{"compound": "Na2RuNbO6", "space_group": "Imma", "method": "r2SCAN meta-GGA", "calculated Eg [eV]": 0.80}
{"compound": "(110)-oriented intermetallic Fe2MnAl surface", "space_group": "I4/mmm, no. 139", "method": "r2SCAN meta-GGA", "surface energy γ [J m⁻²]": 2.10}
{"compound": "yttrium hafnium tantalum oxide (YHfTaO6)", "space_group": "P2_1/c, no. 14", "method": "HSE06 hybrid DFT", "calculated minimum vertical gap between the valence and conduction bands [eV]": 5.99}
{"compound": "titanium nickel boride (TiNiB2)", "space_group": "Cmcm, no. 63", "system": "(150) slab, no spin", "method": "r2SCAN meta-GGA", "surface energy γ [J m⁻²]": 2.86}
{"compound": "AcMg3Sb3", "space_group": "R-3", "system": "(10-11) surface", "method": "r2SCAN+rVV10", "surface energy γ [J m⁻²]": 0.65}
{"compound": "Ta4TeS7", "space_group": "P6_3mc, no. 186", "method": "r2SCAN+rVV10", "exfoliation energy normalised by in-plane area [meV/Å^2]": 20.3}
{"compound": "Li2CaMg2GeTe2", "space_group": "R-3m, no. 166", "method": "r2SCAN+rVV10", "ΔEf [eV per atom]": -1.01}
{"compound": "gadolinium zirconium niobium oxide (GdZr6NbO16)", "space_group": "P1, no. 1", "method": "r2SCAN meta-GGA", "V/N [A^3/atom]": 11.9}